Computed values

[GGA-PBEsol] LaY (R3m), (11-20) surface, 3.7 Å film: density of states within about 0.2 eV of the Fermi energy = 2.546 states/eV per atom
[PW91] W2GeSi3 (Amm2) (remark: doubtful): density of states within about 0.2 eV of the Fermi energy = 0.138 states/eV per atom
[GGA-PBE] ZrTi2N3 (I4/mmm), (110) surface, 8.7 Å film: density of states within about 0.2 eV of the Fermi energy = 0.492 states/eV per atom
[GGA-PBE] tetragonal Li₂GaPTe (P4/mmm), (110) surface, 10.2 Å slab: density of states within about 0.2 eV of the Fermi energy = 0.247 states/eV per atom
[r²SCAN] orthorhombic FeMoAs₂ (Pmn2₁), (100) surface, 10.0 Å slab: density of states within about 0.2 eV of the Fermi energy = 0.525 states/eV per atom, spin polarization around the Fermi energy = -40.62 %, maximum site-projected spin moment = 2.731 μB
[GGA-PBE] CsCl-type LiAg, (110) surface, 13.4 Å slab (remark: doubtful): density of states within about 0.2 eV of the Fermi energy = 0.320 states/eV per atom
[PW91] B27 TiSi, (001) surface, 9.9 Å slab: density of states within about 0.2 eV of the Fermi energy = 0.851 states/eV per atom
[r²SCAN] tetragonal ordered Ta₀.₅Nb₀.₅Ru (P4/mmm), (110) surface, 4.3 Å slab: density of states within about 0.2 eV of the Fermi energy = 1.127 states/eV per atom
[GGA-PBEsol] TcO2 (P21/c), (010) surface, 4.8 Å film: density of states within about 0.2 eV of the Fermi energy = 0.479 states/eV per atom
[GGA-PBE] orthorhombic TiNbGe₄ (F222), (110) surface, 8.7 Å slab: density of states within about 0.2 eV of the Fermi energy = 0.729 states/eV per atom
[GGA-PBE] Hf (Fm-3m), (110) surface, 9.4 Å film: density of states within about 0.2 eV of the Fermi energy = 1.242 states/eV per atom
[GGA-PBEsol] MoAs2 (C2/m): density of states within about 0.2 eV of the Fermi energy = 0.347 states/eV per atom
[PBE+rVV10L] MnP-type PtSi: density of states within about 0.2 eV of the Fermi energy = 0.234 states/eV per atom
[DFT-LDA] rutile-type RhO₂, (100) surface, 6.7 Å slab: density of states within about 0.2 eV of the Fermi energy = 0.912 states/eV per atom
[GGA-PBE] RhCo (R-3m): density of states within about 0.2 eV of the Fermi energy = 1.484 states/eV per atom, mean Fermi velocity ⟨v_F⟩ = 3.588 10⁵ m/s, spin polarization around the Fermi energy = -18.86 %, maximum site-projected spin moment = 1.796 μB
[r2SCAN+D3(BJ)] GaSb (I-4m2), (100) surface, 16.3 Å film (remark: doubtful): density of states within about 0.2 eV of the Fermi energy = 0.395 states/eV per atom